According to r2SCAN ΔSCF on r2SCAN+rVV10 geometries, an S atom (in ClOS; bonded to O and Cl) of reacted SOCl2 (split into ClOS (on Si) and Cl (on Si)) on Si(111), with one H on each top Si atom (coverage 0.87 per nm²) (remark: not checked against measurements; other products may be lower; less sure, as electrons probably drifted into a level that the hole pulls down) has an E_B(S 2p3/2) − E_B(S 2p3/2 of gaseous SOCl₂, site bonded to O and 2 Cl) of -5.02 eV and a CLS_FS of S 2p3/2 with respect to S bonded to O and 2 Cl in gaseous SOCl₂ of -2.06 eV.